DFT results

TiVO4 in No. 26, -1% biaxial strain in the (001) plane by GGA-PBE => distance from O to its farthest first-shell neighbor 1.960 angstrom, (001) out-of-plane strain 0.825 %
monoclinic HfO2, +2.4% biaxial strain in the (001) plane by GGA-PBEsol => distance from O to its farthest first-shell neighbor 2.264 angstrom, (001) out-of-plane strain -2.010 %
Pb3ZrTi2O9 in No. 35 by GGA-PBE => distance from O to its farthest first-shell neighbor 2.103 angstrom
EuSrO2 in No. 10, +1.2% uniaxial strain along [001] by GGA-PBE => distance from O to its farthest first-shell neighbor 2.611 angstrom, average lateral strain -0.280 %
ordered Mg0.5Zn0.5O in No. 65, -1.6% biaxial strain in the (001) plane by GGA-PBE => distance from O to its farthest first-shell neighbor 2.026 angstrom, (001) out-of-plane strain 1.535 %
NbRu3O8 in No. 65, -1% biaxial strain in the (100) plane by GGA-PBE => distance from O to its farthest first-shell neighbor 2.068 angstrom, (100) out-of-plane strain 0.469 %
Al2SiO5 in Pnnm, -1.5% biaxial strain in the (001) plane by GGA-PBE => distance from O to its farthest first-shell neighbor 1.845 angstrom, (001) out-of-plane strain 0.886 %
ordered Sn0.5Si0.25Ge0.25O2 in No. 71, -2.25% biaxial strain in the (001) plane by GGA-PBEsol => distance from O to its farthest first-shell neighbor 2.089 angstrom, (001) out-of-plane strain 0.591 %
WCrO4 in No. 65, +1.5% uniaxial strain along [001] by GGA-PBE => distance from O to its farthest first-shell neighbor 2.019 angstrom, average lateral strain -0.439 %
HfGeSi2O8 in No. 47, at 5 GPa by r2SCAN meta-GGA => distance from O to its farthest first-shell neighbor 1.959 angstrom, ΔV/V_0 -1.834 %
Cd2MnO4 in No. 69, at 2.5 GPa by GGA-PBEsol => distance from O to its farthest first-shell neighbor 2.167 angstrom, ΔV/V_0 -1.355 %
ordered Ge0.5Si0.5O2 in No. 69 by r2SCAN meta-GGA => distance from O to its farthest first-shell neighbor 1.722 angstrom